Simulation summary

Formula & Symmetry & Theory & a [Å] & ρ [g/cm³] & Average nearest-neighbor distance ⟨d$_{NN}$⟩ [Å] & Average bond length from Se to its 6 closest atoms [Å] & experiment \\
\hline
rock-salt magnesium selenide & #225 & HSE06 & 5.465 & 4.202 & 2.733 & 2.733 & a = 5.45 Å (rock-salt, 298 K), density 4.2 g/cm³ (rock salt) \\